{"compound": "BN", "space_group": "F-43m", "system": "vacancy of B, charge -1, spin 1, about Cs symmetry, nucleus: N with 4 B at 1.56 to 1.59 Å, 2.45 Å from the atom with the most spin, mean of 4 alike", "method": "r²SCAN on HSE06 geometries", "¹⁴N quadrupole coupling constant e²qQ/h [MHz]": 0.14, "spin-up minus spin-down electron count in the atom's Voronoi cell [electrons]": 0.041}
{"compound": "GaN", "system": "native N interstitial, charge +1, spin 1, about Cs symmetry, nucleus: N with 4 Ga at 1.90 to 1.96 Å, 2.85 Å from the atom with the most spin, mean of 2 alike", "method": "hybrid DFT (HSE06)", "remark": "the sign means little, as η is near 1", "¹⁴N quadrupole coupling constant e²qQ/h [MHz]": -0.54, "asymmetry parameter η": 0.99}
{"compound": "β-Si3N4", "space_group": "P63/m", "system": "C on N's site next to C on N's site, charge -1, spin 1/2, on the N site with 3 Si at a mean 1.73 Å and the N site with 3 Si at a mean 1.73 Å, about C3h symmetry, nucleus: N with 3 Si at 1.70 to 1.74 Å, 2.89 Å from the atom with the most spin, mean of 3 alike", "method": "r²SCAN on HSE06 geometries", "remark": "this charge is never the stable one", "¹⁴N quadrupole coupling constant e²qQ/h [MHz]": -2.11, "spin-up minus spin-down electron count in the atom's Voronoi cell [electrons]": 0.002}
{"compound": "sinoite (Si2N2O)", "system": "interstitial H complexed with a N antisite on the O site, charge +1, spin 1/2, about Cs symmetry, nucleus: N with 3 Si at 1.70 to 1.74 Å, 2.74 Å from the atom with the most spin, mean of 2 alike", "method": "r²SCAN on HSE06 geometries", "¹⁴N quadrupole coupling constant e²qQ/h [MHz]": -1.64, "spin-up minus spin-down electron count in the atom's Voronoi cell [electrons]": 0.057}
{"compound": "alpha-quartz SiO2", "space_group": "P3221", "system": "N on O's site next to P on Si's site, charge -1, spin 1/2, about C1 symmetry, nucleus: N with 1 P at 1.56 Å and 1 Si at 1.63 Å, part of the defect, 1.56 Å from the atom with the most spin", "method": "r²SCAN on HSE06 geometries", "remark": "this charge is never the stable one", "¹⁴N quadrupole coupling constant e²qQ/h [MHz]": 2.20, "spin-up minus spin-down electron count in the atom's Voronoi cell [electrons]": 0.044}
{"compound": "bixbyite In2O3", "system": "N at the O position complexed with Ge at the In position, charge +3, spin 1/2, on the In site with 6 O at a mean 2.19 Å, about C1 symmetry, nucleus: N with 1 O at 1.35 Å and 1 Ge at 1.87 Å, part of the defect and with the most spin", "method": "r²SCAN on HSE06 geometries", "remark": "the sign means little, as η is near 1", "¹⁴N quadrupole coupling constant e²qQ/h [MHz]": -4.04}
{"compound": "AlN", "system": "As at the N position, charge +3, spin 1/2, about C1 symmetry, nucleus: N with 4 Al at 1.83 to 1.92 Å, 3.19 Å from the atom with the most spin, mean of 2 alike", "method": "r²SCAN on HSE06 geometries", "¹⁴N quadrupole coupling constant e²qQ/h [MHz]": 0.37, "spin-up minus spin-down electron count in the atom's Voronoi cell [electrons]": 0.083}
{"compound": "4H-SiC", "space_group": "P63mc", "system": "N on C's site next to interstitial F, 4H polytype, charge +1, spin 1/2, on the quasi-cubic site of C, about Cs symmetry, nucleus: N with 3 Si at 1.79 to 1.91 Å and 1 F at 1.95 Å, part of the defect and with the most spin", "method": "r²SCAN on HSE06 geometries", "remark": "this charge is never the stable one", "¹⁴N quadrupole coupling constant e²qQ/h [MHz]": 2.39, "spin-up minus spin-down electron count in the atom's Voronoi cell [electrons]": 0.613}
{"compound": "monoclinic HfO2", "space_group": "P21/c", "system": "N at the O position complexed with N at the O position, charge +2, spin 1, on the O site with 3 Hf at a mean 2.08 Å and the O site with 3 Hf at a mean 2.08 Å, about C1 symmetry, nucleus: N with 1 N at 1.27 Å and 2 Hf at 2.22 to 2.26 Å, part of the defect and with the most spin", "method": "hybrid DFT (HSE06)", "remark": "the sign means little, as η is near 1", "¹⁴N quadrupole coupling constant e²qQ/h [MHz]": 0.79, "asymmetry parameter η": 0.96}
{"compound": "Si", "system": "interstitial N complexed with a Ge substitutional, charge 0, spin 1/2, about Cs symmetry, nucleus: N with 3 Si at 1.73 to 1.77 Å, part of the defect, 1.73 Å from the atom with the most spin", "method": "r²SCAN on HSE06 geometries", "¹⁴N quadrupole coupling constant e²qQ/h [MHz]": -2.39, "spin-up minus spin-down electron count in the atom's Voronoi cell [electrons]": 0.022}
{"compound": "HfZrO4", "space_group": "Pc", "system": "N at the O position, polar orthorhombic phase, Hf and Zr in alternate (001) planes, charge +2, spin 1/2, on the O site with 2 Hf and 1 Zr at a mean 2.11 Å, about C1 symmetry, nucleus: N with 1 O at 1.38 Å, 1 Hf at 2.10 Å and 1 Zr at 2.22 Å, part of the defect and with the most spin", "method": "r²SCAN on HSE06 geometries", "¹⁴N quadrupole coupling constant e²qQ/h [MHz]": -7.03, "spin-up minus spin-down electron count in the atom's Voronoi cell [electrons]": 0.743}
{"compound": "alpha-Al2O3", "space_group": "R-3c", "system": "N at the O position complexed with N at the O position, charge +1, spin 1/2, about C1 symmetry, nucleus: N with 1 N at 1.42 Å and 3 Al at 1.86 to 2.01 Å, part of the defect, 1.42 Å from the atom with the most spin", "method": "DD-PBE0 on HSE06 geometries", "remark": "the sign means little, as η is near 1", "¹⁴N quadrupole coupling constant e²qQ/h [MHz]": -5.12}
{"compound": "InGaZnO4", "space_group": "P2/m", "system": "Al on Zn's site next to N on O's site, Ga and Zn ordered in rows, charge +1, spin 1/2, on the O site with 2 Ga and 2 Zn at a mean 2.03 Å, about Cs symmetry, nucleus: N with 1 Al at 1.91 Å and 2 Ga at 1.96 to 1.97 Å, part of the defect and with the most spin", "method": "r²SCAN on HSE06 geometries", "¹⁴N quadrupole coupling constant e²qQ/h [MHz]": 4.25, "spin-up minus spin-down electron count in the atom's Voronoi cell [electrons]": 0.818}